First-principles data

## orthorhombic Ru2CaGeC in Cmcm
DFT-r2SCAN results
average Bader volume of Ca: 12.5 Å³
average Bader volume of Ru: 18.1 Å³
average Bader volume of Ge: 16.6 Å³
average Bader volume of C: 13.4 Å³

## tetragonal Ag4YCa3 in P4/mmm
DFT-r2SCAN results
average Bader volume of Ca: 15.2 Å³
average Bader volume of Y: 17.1 Å³
average Bader volume of Ag: 33.9 Å³

## tetragonal Pt2MnNb in P4/mmm
DFT-r2SCAN results
average Bader volume of Nb: 12.9 Å³
average Bader volume of Mn: 10.8 Å³
average Bader volume of Pt: 18.6 Å³

## tetragonal CdBaCl4 in P4/nbm
r2SCAN+rVV10 results
average Bader volume of Ba: 25.9 Å³
average Bader volume of Cd: 17.9 Å³
average Bader volume of Cl: 31.6 Å³